Ag5(BF4)2F4 (space group P-1) | r2SCAN meta-GGA | electron mass (at 7° from b): 49 m_e
Ba5Sb2AsO (space group Cmc21) | r2SCAN+rVV10 | electron mass (along c): 0.93 m_e | electron mass (along a): 8.8 m_e | electron mass (along b): 12 m_e
KHg2SnBr8 (space group P-1) | r2SCAN+rVV10 | electron mass (at 21° from [101]): 4.1 m_e | electron mass (at 23° from [1−1−1]): 16 m_e | electron mass (at 13° from [110]): 38 m_e
Ce3Si6N11 (space group P4bm) | r2SCAN meta-GGA | electron mass (in the ab plane): 14 m_e
C8H13CuN5O7 (space group P-1) | r2SCAN+rVV10 | electron mass (along c): 40 m_e
BaTi11O20 (space group P-1) | r2SCAN+U | electron mass (at 5° from b): 5.2 m_e | electron mass (at 5° from the normal to the ab plane): 28 m_e
PbBeGeO4 (space group Cm) | r2SCAN meta-GGA | electron mass (along b): 0.87 m_e | electron mass (at 14° from c): 1.8 m_e | electron mass (at 14° from the normal to the bc plane): 2.4 m_e
EuYGe2O7 (space group C2) | r2SCAN meta-GGA | electron mass (at 21° from the normal to the ab plane): 10 m_e | electron mass (along b): 15 m_e
PdAu2F8 (space group P2_1/c) | r2SCAN meta-GGA | electron mass (at 2° from the normal to the ab plane): 2.6 m_e | electron mass (along b): 6.4 m_e | electron mass (at 2° from a): 27 m_e
Ba2FeV2O9 (space group P2_1/m) | r2SCAN+U | electron mass (along b): 4.4 m_e | electron mass (at 6° from c): 13 m_e | electron mass (at 6° from the normal to the bc plane): 43 m_e
Fe3V2W(PO4)6 (space group R3) | r2SCAN+U | electron mass (in the ab plane): 36 m_e | electron mass (along c): 22 m_e
Sr2ZrF8 (space group I-42m) | r2SCAN meta-GGA | electron mass (in the ab plane): 8.4 m_e | electron mass (along c): 7.2 m_e
AgCu2InF8 (space group I-4) | r2SCAN meta-GGA | electron mass (in the ab plane): 7.9 m_e | electron mass (along c): 28 m_e
Rb3GeCl7 (space group P4/mbm) | r2SCAN+rVV10 | electron mass (in the ab plane): 2.8 m_e | electron mass (along c): 0.87 m_e
Ba2SrTe3 (space group Immm) | r2SCAN+rVV10 | electron mass (along a): 0.37 m_e | electron mass (along c): 0.38 m_e | electron mass (along b): 0.40 m_e
KBr2F (space group P4/mmm) | r2SCAN+rVV10 | electron mass (in the ab plane): 2.3 m_e | electron mass (along c): 0.16 m_e